Computed values

We ran B3LYP-D4/C-PCM with no outer waters on aqueous [WCl(OH)3(H2O)2] (distorted octahedral, triplet) and found that its bond length from W to Cl is 2.417 Å, its shortest bond length from W to hydroxide is 1.936 Å, its longest bond length from W to hydroxide is 1.976 Å, its shortest bond length from W to water is 2.202 Å and its longest bond length from W to water is 2.297 Å.